{"compound": "α-stannous oxide", "space_group": "P4/nmm", "system": "Si at an interstitial site (Si_{i})", "method": "r2SCAN+rVV10", "shortest Si–O bond length, q = +2 [Å]": 1.75}